Computed values

Task: estimate the hybrid DFT (HSE06) result for monoclinic BBiO3 (P2_1/c).
Answer: calculated Eg (direct) 4.46 eV and calculated band gap including spin-orbit coupling 3.87 eV

Q: What does DFT (r2SCAN) give for tetragonal AgAlHg2S4(102) surface (I-42m)?
A: The non-dissociative CH4 adsorption energy with the r2SCAN functional is -0.14 eV.

Task: estimate the r2SCAN+rVV10 result for monoclinic SbSe6Sn3 (P2_1/m).
Answer: mass per unit volume 5.79 g/cm^3, energy relative to competing phases 32 meV per atom, cohesive energy (E_coh) 3.32 eV atom⁻¹ and density of states at the Fermi level 0.29 per eV per atom

Task: estimate the DFT (r2SCAN) result for langasite-type Ca3Ga3O14Si2Ta.
Answer: rigidity modulus 41 GPa and E 110 GPa

Task: estimate the DFT (r2SCAN) result for tetragonal CaF4Pd (I4/mcm).
Answer: formation energy -2.83 eV atom⁻¹

Q: What does G0W0 from r2SCAN give for monoclinic AsIn3Te3 (Cm)?
A: The calculated Eg (G0W0) is 0.45 eV.

Task: estimate the hybrid DFT (HSE06) result for rhombohedral B3InO9Sr3 (R-3).
Answer: mean atomic volume 12.4 Å³/atom

Task: estimate the DD-RSH-CAM result for Nd2Sn2O7 (Fd-3m) (remark: 4f levels left out).
Answer: calculated energy by which the lowest direct gap exceeds the band gap with the DD-RSH-CAM functional 0.00 eV

Q: What does DFT-PBEsol give for a single chromium impurity atom in orthorhombic Hf3InN (Cmcm)?
A: The solution energy of Cr is 0.88 eV, the dissolution energy of chromium at saturation is 1.00 eV and the V(cell with one Cr solute) − V(pristine cell) is -7.0 Å³.

Q: What does DFT (r2SCAN) give for rhombohedral Ir3Ru4 (R-3m)?
A: The magnetization M is 0.00 Bohr magnetons per atom.

Task: estimate the r2SCAN, against HSE06's band edges result for a nitrogen atom occupying an oxygen lattice site in rhombohedral Cd2HgO3 (R-3m).
Answer: depth of the donor charge transition level from the CBM 0.53 eV and deepest defect energy level (above the VBM or below the CBM, whichever is closer) 0.53 eV

Task: estimate the r2SCAN+rVV10 result for orthorhombic AgC4N3(110) surface (Ima2).
Answer: E_surf 0.26 J m⁻²